Calculated properties

r2SCAN+rVV10 gives the (31-1) surface of Ba2PbTeO6 in C2/m a semilocal electron affinity of 2.90 eV and a semilocal ionisation energy of 5.24 eV. r2SCAN+rVV10 predicts that the HgAg4Ge2S7 (30-2) surface in Cc (remark: from the mean of two faces 0.4 eV apart; a learned potential puts a cut that couldn't be used 0.12 J/m² lower) has a semilocal electron affinity of 5.08 eV and a semilocal ionisation energy of 6.01 eV. r2SCAN+rVV10 predicts that the MgPb2CaTe2O12 (110) surface in I41md has a semilocal electron affinity of 7.14 eV and a semilocal ionisation energy of 7.94 eV. r2SCAN+rVV10 gives the (100) surface of Si2Se3S in P21 a semilocal electron affinity of 3.43 eV and a semilocal ionisation energy of 6.23 eV. r2SCAN+rVV10 gives the BiAg3F6 (11-1) surface in P21/c a semilocal electron affinity of 3.16 eV and a semilocal ionisation energy of 5.78 eV. r2SCAN+rVV10 predicts that the Ge4Se7F2 (010) surface in C2221 has a semilocal electron affinity of 5.46 eV and a semilocal ionisation energy of 7.44 eV. r2SCAN+rVV10 gives the (20-1) surface of Rb4Y2CdHfO8 in C2/m (remark: about 2.6 eV less on a face of like energy) a semilocal electron affinity of 0.27 eV and a semilocal ionisation energy of 3.78 eV. r2SCAN+rVV10 gives the LiTlBa2Mg4W2O24P4 (100) surface in C2/m a semilocal electron affinity of 3.56 eV and a semilocal ionisation energy of 6.39 eV. r2SCAN+rVV10 gives the Ba3H2Si2O6 (010) surface in Pmn21 (remark: the crystal distorts in a learned potential) a semilocal electron affinity of 1.51 eV and a semilocal ionisation energy of 6.96 eV. r2SCAN+rVV10 gives the (110) surface of Sr4Sm4Ga3AlO16 in Cm (remark: about 0.8 eV less on a face of like energy; 4f levels left out) a semilocal electron affinity of 1.97 eV and a semilocal ionisation energy of 6.43 eV. r2SCAN+rVV10 gives the (011) surface of YPO4 in P21/c a semilocal electron affinity of 1.33 eV and a semilocal ionisation energy of 7.74 eV. r2SCAN+rVV10 gives the BiNa2KO4 (110) surface in C2/m a semilocal electron affinity of 3.05 eV and a semilocal ionisation energy of 4.47 eV.